DFT results

compound & system & theory & remark & result \\
\hline
an isolated pair of neutral Be and Lu atoms & lowest electronic state found, relative to the separate atoms & scalar-relativistic LDA & not checked against measurements & V(r = 1.6 Å) 3.627 eV; V(r = 1.8 Å) 1.467 eV; V(r = 2 Å) 0.067 eV; V(r = 2.2 Å) -0.557 eV; V(r = 2.4 Å) -0.890 eV \\
isolated neutral Zn–Hf atom pair & lowest state found, referenced to the free atoms & scalar-relativistic CCSD(T) & not checked against measurements; lacks spin-orbit coupling, which matters here & V(r = 1.6 Å) 12.87 eV; V(r = 2.4 Å) 0.138 eV; V(r = 2.6 Å) -0.174 eV \\
isolated neutral Re–Pb atom pair & lowest state found, referenced to the free atoms & scalar-relativistic CCSD(T) & not checked against measurements; lacks spin-orbit coupling, which matters here & V(r = 1.2 Å) 151.7 eV; V(r = 1.3 Å) 100.5 eV; V(r = 1.4 Å) 67.02 eV; V(r = 1.6 Å) 29.55 eV; V(r = 1.8 Å) 11.73 eV; V(r = 2 Å) 3.630 eV \\
isolated neutral Al–Ba atom pair & lowest state found, referenced to the free atoms & scalar-relativistic Hartree-Fock & not checked against measurements & V(r = 1.2 Å) 75.01 eV; V(r = 1.3 Å) 54.36 eV; V(r = 1.4 Å) 38.91 eV; V(r = 1.5 Å) 27.79 eV; V(r = 1.6 Å) 19.93 eV; V(r = 1.8 Å) 10.54 eV \\